Simulation summary

HSE06 run on V_O near the a-HfO2/a-InGa3Zn2O8 interface, distance from interface 1 into the amorphous InGa3Zn2O8: 1.4 Å (remark: one site in one model; one charge is only metastable; includes a wider rearrangement of the stack; a lower structure may be missing; this method missed its lab check) finished: Fermi level above the amorphous InGa3Zn2O8 VBM at which charge states +2 and +1 have equal formation energy = 5.79 eV, Fermi level above the amorphous InGa3Zn2O8 VBM at which charge states +2 and 0 have equal formation energy = 3.94 eV